{"formula": "amorphous SiO₂ capped with amorphous Hf₀.₅Zr₀.₅O₂", "case": "O atom (bonded to 3 Hf at 1.99 to 2.27 Å; 3.3 Å from the defect's centre; 4.3 Å into the amorphous Hf0.5Zr0.5O2 from the interface) at interstitial H (charge -2; spin moment 1 μB; 4.5 Å into the amorphous Hf0.5Zr0.5O2 from the interface) in a stack", "xc": "PBEsol ΔSCF on HSE06 geometries", "remark": "atoms' shifts narrowly missed their lab check; one small model of the interface; the mean of any spin-split line; includes a wider rearrangement of the stack", "O 1s binding energy shift with respect to the same atom without the defect [eV]": -0.28}
{"formula": "amorphous 2:1:1 indium-gallium-zinc oxide", "case": "O atom (neighbours Ga at 1.96 Å (which has 5 O), Zn at 1.98 Å (4 O), Zn at 2.13 Å (5 O), In at 2.14 Å (6 O); 2.62 Å from the defect) at interstitial H (charge -1; as H on metal; nearest metals Ga at 1.6 Å, In at 2.6 Å, Ga at 2.7 Å, Zn at 2.7 Å and Ga at 2.8 Å)", "xc": "HSE06 ΔSCF on r2SCAN geometries", "remark": "not checked against measurements; a learned potential made the glass; usually not the lowest form at this charge; without the cell's charged background, about 0.2 eV higher per unit of positive charge", "ΔBE(O 1s) relative to the O mean in the defect-free film [eV]": -0.51}